Calculated properties

We ran r2SCAN+rVV10 on tetrakis(ethylmethylamido)hafnium adsorbed on (2×1) oxygen-covered W(110) surface (½ ML in threefold sites) (1.13 nm² supercell) (remark: crowded by its periodic images) and found that its minimum Hf(molecule)–W(surface) distance is 3.24 angstrom.